With PET-OMat-S (machine-learned potential), we obtain for a neutral Ni vacancy (next to 4 Al, 4 Cu and 4 Ni) in Ni3CuAl2 in Cmmm (36-atom cell, from the pure elements) a ΔE_f of 1.43 eV.

Calculations on a neutral Al vacancy defect (Vac(Al)) (site 2 of 6) in Al3N2P in Cm (relative to the pure elements, supercell of 36 atoms) with HSE06 (remark: doubtful: it includes the strain energy of another functional's geometry) yield a ΔE_f of 5.39 eV.

With r2SCAN, we obtain for a neutral interstitial H atom (H(i)) in Zr2TiN in Immm (relative to the pure elements, supercell of 36 atoms) a ΔE_f of -0.78 eV.

Calculations on a neutral Ga-on-In antisite (Ga(In)) (site 1 of 2) in In2Ga6Se7S in P3m1 (relative to the pure elements, supercell of 48 atoms) with rVV10 yield a ΔE_f of -0.32 eV.

With MACE-MPA-0 (machine-learned potential), we obtain for a neutral Mg vacancy defect (Vac(Mg)) (site 3 of 3) in Mg3YPd4 in P4/mmm (relative to the pure elements, supercell of 32 atoms) a ΔE_f of 2.26 eV.

With HSE06, we obtain for a neutral Nb-on-Mo antisite (Nb(Mo)) (next to 6 Se) in a sheet of NbMo4SSe9 (relative to the pure elements, supercell of 30 atoms) (remark: doubtful: it includes the strain energy of another functional's geometry) a ΔE_f of -0.77 eV.

With MACE-MPA-0 (machine-learned potential), we obtain for the neutral In self-interstitial (In(i)) in Au9AgIn2 in P4/mmm (relative to the pure elements, supercell of 24 atoms) a ΔE_f of 3.10 eV.

With HSE06, we obtain for the neutral Cd self-interstitial (Cd(i)) in Pb5CdS3Se3 in Pmm2 (relative to the pure elements, supercell of 24 atoms) (remark: doubtful: it includes the strain energy of another functional's geometry) a ΔE_f of 1.80 eV.

With r²SCAN+D4, we obtain for a neutral S vacancy defect (Vac(S)) (site 2 of 3) in Zn6S5Se in C2 (relative to the pure elements, supercell of 36 atoms) a ΔE_f of 4.20 eV.

Calculations on a neutral Mg vacancy defect (Vac(Mg)) (site 2 of 2) in Mg3Ag12Al in P4/mmm (relative to the pure elements, supercell of 32 atoms) with MACE-MPA-0 (machine-learned potential) yield a ΔE_f of 1.43 eV.

With PBEsol, we obtain for a neutral Cu-on-Sn antisite (Cu(Sn)) in Cu7Sn in Fm-3m (Sn-rich environment, 32 atoms per supercell) a ΔE_f of -0.18 eV.

Calculations on a neutral Se vacancy defect (Vac(Se)) (4-fold site) in NaAlSe2 in C2/m (relative to the pure elements, supercell of 32 atoms) with PET-OMat-S (machine-learned potential) yield a ΔE_f of 3.01 eV.

With PBEsol, we obtain for the neutral Cd self-interstitial (Cd(i)) in Pb4CdSTe4 in P-1 (relative to the pure elements, supercell of 30 atoms) (remark: doubtful: it relaxed to a cell whose proportions differ from the given one's by over 8%) a ΔE_f of 1.65 eV.

With vdW-DF3-opt2, we obtain for a neutral Rh vacancy defect (Vac(Rh)) in La4Rh3 in I-43d (Rh-rich environment, 28 atoms per supercell) (remark: doubtful: it includes the strain energy of another functional's geometry) a ΔE_f of 1.36 eV.

With r2SCAN, we obtain for a neutral H vacancy in Sr4N2HBr in R-3m (32-atom cell, from the pure elements) a ΔE_f of 1.17 eV.

Calculations on a neutral As vacancy defect (Vac(As)) (site 1 of 4) in Ga7AlP4As4 in R3m (relative to the pure elements, supercell of 48 atoms) with r2SCAN (remark: doubtful) yield a ΔE_f of 3.67 eV.

Calculations on a neutral H interstitial in Zr7In in Fm-3m (32-atom cell, In-rich) with HSE06 (remark: doubtful: it includes the strain energy of another functional's geometry) yield a ΔE_f of -0.89 eV.

With HSE06, we obtain for a neutral Hg-on-Ag antisite (Hg(Ag)) (site 1 of 2) in tetragonal silver tetraiodomercurate(II) (relative to the pure elements, supercell of 35 atoms) (remark: doubtful: it includes the strain energy of another functional's geometry) a ΔE_f of 1.10 eV.

Calculations on a neutral Zr-on-Zn antisite (Zr(Zn)) in MgZrRhZn in F-43m (relative to the pure elements, supercell of 32 atoms) with PBEsol yield a ΔE_f of 0.83 eV.

Calculations on a neutral Pd vacancy defect (Vac(Pd)) (next to 10 Pd and 2 Pt) in PtPd8 in I4/mmm (Pd-rich environment, 27 atoms per supercell) with r2SCAN yield a ΔE_f of 1.30 eV.

With MACE-MPA-0 (machine-learned potential), we obtain for a neutral Al-on-P antisite (Al(P)) in In2Al2PAs3 in Amm2 (relative to the pure elements, supercell of 32 atoms) a ΔE_f of 2.11 eV.

With r²SCAN-L, we obtain for a neutral Ru-on-Sn antisite (Ru(Sn)) in TiRuIrSn in I-4m2 (relative to the pure elements, supercell of 32 atoms) (remark: doubtful: it includes the strain energy of another functional's geometry) a ΔE_f of 1.05 eV.

Calculations on a neutral Br vacancy defect (Vac(Br)) (4-fold site) in Na2SnBr4 in Cmmm (relative to the pure elements, supercell of 28 atoms) with r2SCAN yield a ΔE_f of 2.96 eV.

With PBEsol, we obtain for the neutral N self-interstitial (N(i)) in YScN2 in R3m (relative to the pure elements, supercell of 48 atoms) (remark: doubtful: it relaxed to a cell whose proportions differ from the given one's by over 8%) a ΔE_f of 2.40 eV.

With BLYP, we obtain for a neutral S-on-Tl antisite (S(Tl)) in Fe2TlS2 in I4/mmm (relative to the pure elements, supercell of 25 atoms) (remark: doubtful: it includes the strain energy of another functional's geometry) a ΔE_f of 0.57 eV.

Calculations on a neutral Ga-on-Co antisite (Ga(Co)) in ZrCoGa2 in Cmcm (relative to the pure elements, supercell of 32 atoms) with r²SCAN+rVV10 (remark: doubtful: it includes the strain energy of another functional's geometry) yield a ΔE_f of 0.20 eV.

With r2SCAN, we obtain for a neutral Cl vacancy in NaICl2 in R-3m (28-atom cell, from the pure elements) a ΔE_f of 1.63 eV.

Calculations on a neutral Sn interstitial in Ba2TiSnO6 in Fm-3m (30-atom cell, from the pure elements) with MACE-MPA-0 (machine-learned potential) yield a ΔE_f of 8.28 eV.

With r²SCAN+D3(BJ)-ATM, we obtain for a neutral interstitial O atom (O(i)) in Hf2GaBi3 in P-4m2 (relative to the pure elements, supercell of 24 atoms) a ΔE_f of -3.18 eV.

With LDA, we obtain for a neutral Si-on-Hf antisite (Si(Hf)) in HfCoSi in Pnma (relative to the pure elements, supercell of 24 atoms) (remark: doubtful: it includes the strain energy of another functional's geometry) a ΔE_f of 3.13 eV.

Calculations on a neutral Hf vacancy (site 1 of 3) in Hf2Se3 in R-3 (30-atom cell, Se-rich) with r2SCAN yield a ΔE_f of -3.29 eV.

Calculations on a neutral Pt vacancy in Fe3PtPdNi7 in Pmm2 (48-atom cell, from the pure elements) with r2SCAN yield a ΔE_f of 2.32 eV.